Mg2PbCl6 [#162], +1.5% biaxial strain parallel to (0001) / HSE (remark: doubtful) / hole effective mass (harmonic mean over directions): 0.972 m0
C18H15NO2 [#4] / TASK (remark: doubtful) / hole effective mass (harmonic mean over directions): 5.574 m0
HfTi2SiC4 [#156] / r²SCAN-L / hole effective mass (harmonic mean over directions): 1.213 m0
Sn2SeTe, sheet, +2.4% biaxial strain in its plane / GGA-PBEsol / hole effective mass (harmonic mean over directions): 0.108 m0 / strain energy: 9.562 meV atom⁻¹ / average in-plane stress σ2D (+ tensile, − compressive): 2.728 N/m
NaC9H7O7 [#2], uniaxial strain ∥ [001]: -0.5% / GGA-PBEsol (remark: doubtful) / hole effective mass (harmonic mean over directions): 2.576 m0
Rb4CdAs2 [R-3m] / LAK / hole effective mass (harmonic mean over directions): 2.190 m0
C10H4Br2N4S4 [P21/c], at 3 GPa / TASK / hole effective mass (harmonic mean over directions): 1.134 m0
KBe4As3 [P4/mmm] / GGA-PBEsol / hole effective mass (harmonic mean over directions): 0.251 m0 / modulus of rigidity (Hill average): 30.26 GPa / VRH Young's modulus: 75.06 GPa / elastic constant C11: 142.1 GPa / elastic constant C12: 5.54 GPa
AgAlSiTe2Se2 [#1] / HLE17 / hole effective mass (harmonic mean over directions): 1.624 m0
ScLaAl2O6 [#164] / GGA-PBEsol / hole effective mass (harmonic mean over directions): 1.657 m0 / modulus of rigidity (Hill average): 69.86 GPa / VRH Young's modulus: 185.2 GPa / elastic constant C11: 229.1 GPa / elastic constant C12: 127.1 GPa
Ta2Pt2AlIn [P-4m2] / r²SCAN+rVV10 (remark: doubtful) / hole effective mass (harmonic mean over directions): 0.224 m0
Cd2Al2Te4Se [#164] / r²SCAN+D3(BJ) / hole effective mass (harmonic mean over directions): 0.569 m0
BaBiSe2F [#129] / MS2 / hole effective mass (harmonic mean over directions): 0.222 m0 / median optical excitation energy: 1.870 eV
PbSnS2 [Amm2] / rVV10 / hole effective mass (harmonic mean over directions): 0.214 m0
Mg2CdZnO4 [#156], +2.4% equibiaxial strain in (0001), other strain components zero / optPBE-vdW / hole effective mass (harmonic mean over directions): 0.999 m0 / strain energy: 10.59 meV atom⁻¹ / average in-plane normal stress (+ tensile, − compressive): 5.247 GPa
Nb3TeI7 [#156] / DFT-LDA (remark: doubtful) / hole effective mass (harmonic mean over directions): 2.413 m0
palmierite-type Sr3V2O8, +3% biaxial strain parallel to (0001) / mBJ (remark: doubtful) / hole effective mass (harmonic mean over directions): 2.748 m0
C4H3F2N [#61], P = 3 GPa / r²SCAN+D3(BJ) / hole effective mass (harmonic mean over directions): 1.783 m0
In2CS [#122], uniaxial strain ∥ [110]: +4.5% / WC / hole effective mass (harmonic mean over directions): 0.133 m0 / strain energy: 11.47 meV atom⁻¹ / axial stress under uniaxial loading (tensile positive): 3.976 GPa
MgGeS3 [#62] / GGA-PBEsol / hole effective mass (harmonic mean over directions): 0.323 m0 / median optical excitation energy: 2.501 eV
HfPd2O6 [P-31m] / DFT-LDA / hole effective mass (harmonic mean over directions): 1.317 m0 / modulus of rigidity (Hill average): 97.99 GPa / VRH Young's modulus: 258.6 GPa / elastic constant C11: 391.5 GPa / elastic constant C12: 200.1 GPa
CO2 [#167] / rVV10 (remark: doubtful) / hole effective mass (harmonic mean over directions): 4.527 m0
C8H18N2Se4 [#12] / vdW-DF-C09 / hole effective mass (harmonic mean over directions): 2.385 m0
Bi2CuAgO4 [#187], in the Y2CuAgO4 lattice / EV93 / hole effective mass (harmonic mean over directions): 1.390 m0